{"formula": "ilmenite nickel titanium oxide", "xc": "r2SCAN", "hole effective mass (harmonic mean over directions) [m₀]": 1.559, "maximum site-projected spin moment [μ_B]": 1.643, "experiment": "ordered moment 2.3 μB (for Ni, neutron diffraction)"}